Task: estimate the rev-vdW-DF2 result for trigonal ScGe2SbSe5 (P3m1).
Answer: hole effective mass (harmonic mean over directions) 0.461 m0

Task: estimate the PBE result for LaTiNO2 (Pmma) (at 10 GPa).
Answer: hole effective mass (harmonic mean over directions) 0.444 m0

Task: estimate the PBE+D3(BJ) result for trigonal W4Se5Te3 (P3m1) (-3.6% biaxial strain in the (0001) plane).
Answer: hole effective mass (harmonic mean over directions) 0.989 m0, E_strained − E_unstrained 38.89 meV per atom and average in-plane stress (tensile positive) -8.589 GPa

Task: estimate the rev-vdW-DF2 result for monoclinic WMo3O12 (Pm) (-1.5% biaxial strain in the (001) plane, other dimensions held).
Answer: hole effective mass (harmonic mean over directions) 1.764 m0, E_strained − E_unstrained 6.436 meV per atom and average in-plane stress (tensile positive) -5.143 GPa

Task: estimate the PBEsol result for trigonal MgZn5O6 (P3m1) (+3% uniaxial strain along [1-100]).
Answer: hole effective mass (harmonic mean over directions) 0.562 m0, E_strained − E_unstrained 3.881 meV per atom and uniaxial stress σ (positive in tension) 3.650 GPa

Task: estimate the r2SCAN result for tetragonal potassium tetrafluoroaluminate (I-4m2).
Answer: hole effective mass (harmonic mean over directions) 4.048 m0

Q: What does r2SCAN give for rhombohedral In2Ga2AlP5 (R3m) (-3.6% biaxial strain in the (0001) plane, other dimensions held)?
A: The hole effective mass (harmonic mean over directions) is 0.322 m0, the E_strained − E_unstrained is 38.67 meV per atom and the average in-plane stress (tensile positive) is -8.159 GPa.

Task: estimate the PBE+D3 result for tetragonal La2S2Te (I4/mmm) (at 2 GPa).
Answer: hole effective mass (harmonic mean over directions) 0.343 m0

Task: estimate the LDA result for monoclinic NiSnV2O8 (C2/m) (remark: doubtful).
Answer: hole effective mass (harmonic mean over directions) 2.048 m0

Task: estimate the r2SCAN result for LaYO3 (P3m1) (+3% biaxial strain in the (10-10) plane) (remark: doubtful).
Answer: hole effective mass (harmonic mean over directions) 1.230 m0

Task: estimate the PW91 result for orthorhombic Pb4SSe3 (Imma) (remark: doubtful: the gap is so narrow that the bands may be inverted).
Answer: hole effective mass (harmonic mean over directions) 0.100 m0

Task: estimate the r2SCAN result for monoclinic In4PAs3 (Cm).
Answer: hole effective mass (harmonic mean over directions) 0.061 m0

Task: estimate the LDA result for tetragonal ScInN2 (P4/mmm) (-0.5% uniaxial strain along [110]) (remark: doubtful).
Answer: hole effective mass (harmonic mean over directions) 0.494 m0

Task: estimate the PBEsol result for monoclinic Mg3Cd3S4Se2 (Cm) (+2.25% shear strain between [010] and [001]).
Answer: hole effective mass (harmonic mean over directions) 0.478 m0, E_strained − E_unstrained 1.193 meV per atom and shear stress τ 0.867 GPa

Q: What does LDA give for monoclinic Na6SiWO8 (P2) (+0.5% biaxial strain in the (100) plane) (remark: doubtful)?
A: The hole effective mass (harmonic mean over directions) is 2.792 m0.

Task: estimate the r2SCAN result for trigonal InGaAl2S6 (P-3m1).
Answer: hole effective mass (harmonic mean over directions) 0.425 m0